Crystal & Symmetry & Method & Magnetic moment [μ_B/atom] \\
\hline
K$_{2}$VAsO$_{5}$ & Pmc2$_{1}$ & r2SCAN & 0.00 \\